1. dehydrated a-SiO₂ (strained, exposed Si sites, 1.4 free OH nm⁻²), surface O atom (bonded to Si, and to Si of the adsorbate; 0.9 Å below the adsorbate-free surface's top heavy atom) beside reacted SiH3(NMe2) (split into C2H8NSi (on O) and H (on Si)), surface concentration Γ = 0.69 nm⁻²: r²SCAN on r²SCAN+rVV10 geometries (remark: one small patch, and a learned potential made the glass; the surface is metastable, as it has a lower form; other products may be lower) net Bader charge of the oxygen atom in the ground state -1.63 e, Bader charge of O with the core hole (hole charge included) -0.91 e